First-principles data

monoclinic Al4 S7 Sr1 (C2/c), +1% uniaxial deformation along [010] by HSE => calculated band gap 3.8 eV
trigonal Hg4 S1 Te5 Zn2 (P3m1) by r2SCAN+rVV10+SOC => formation energy -0.3 eV per atom